DFT results

## Sc5SiS5 [C2/m], (001) surface, ending in S over ScS
r²SCAN results
work function: 5.63 eV

## Sr2AuGa7(100) surface [No. 99], terminated by SrGa4 over SrAuGa3
r²SCAN results
work function: 3.75 eV

## Y3ScAl4(100) surface [No. 123], terminated by 4 Al over Y3Sc
r²SCAN results
work function: 4.03 eV

## La5Si4(100) surface [No. 92], terminated by Si over LaSi
r²SCAN results
work function: 3.15 eV

## PdPtAgZn(101) surface [No. 99], terminated by Pd over Zn
r²SCAN results
work function: 4.56 eV

## Pt2NiGe(111) surface [No. 69], terminated by Ni over PtGe
r²SCAN results
work function: 5.08 eV

## Ca2Fe9O13(001) surface [No. 12], terminated by a half layer of O over Fe
r²SCAN results
work function: 4.53 eV

## Sc3In(100) surface [No. 221], terminated by 2 Sc over ScIn
r²SCAN results
work function: 3.63 eV

## LaRh2Ga2(100) surface [No. 129], terminated by LaRh2Ga2 over LaRh2Ga2
r²SCAN results
work function: 3.84 eV

## HfZr4TiSi4 [P4/m], (110) surface, ending in half a plane of Si over Zr
r²SCAN results
work function: 4.06 eV

## Ba2Sc2Bi2S(101) surface [No. 139], terminated by Ba over Bi
r²SCAN+rVV10 results
work function: 2.13 eV

## Ta4CN3(111) surface [No. 221], terminated by a half layer of Ta over CN3
r²SCAN results
work function: 4.31 eV

## Sr2Pt4Ga3Al(001) surface [No. 115], terminated by a half layer of Sr over Ga
r²SCAN results
work function: 1.98 eV

## BaFe2Al9 [P6/mmm], (11-20) surface, ending in 2 Al over 2 Al and BaFe2Al3
r²SCAN results
work function: 4.01 eV

## SrAu2(001) surface [No. 74], terminated by 2 Au over Sr
r²SCAN results
work function: 4.10 eV

## La2RhAl4Ge2 [I4/mmm], (103) surface, ending in La over Al
r²SCAN results
work function: 2.87 eV

## La2MgRhO6 [P21/c], (010) surface, ending in 2 O over La
r²SCAN results
work function: 5.14 eV

## NbCoIrZn(100) surface [No. 216], terminated by NbZn over CoIr
r²SCAN results
work function: 3.93 eV

## C14 HfAl2(10-11) surface [No. 194], terminated by a half layer of Hf over 2 Al
r²SCAN results
work function: 4.00 eV

## Ca3Zn8 [Immm], (100) surface, ending in Ca3Zn8 over Ca3Zn8
r²SCAN results
work function: 3.34 eV

## Al [Im-3m], (100) surface, ending in half a plane of Al over Al
r²SCAN results
work function: 4.23 eV
experiment: Al (fcc, Fm-3m): work function 4.2 eV (single crystal, (100) face)

## La4B4Br5(20-1) surface [No. 12], terminated by Br over Br, La and La
r²SCAN+rVV10 results
work function: 2.79 eV

## LiRhIn2(111) surface [No. 225], terminated by Li over In
r²SCAN results
work function: 3.02 eV

## shandite-type Rh3In2S2(10-11) surface, terminated by S over Rh2In
r²SCAN results
work function: 5.28 eV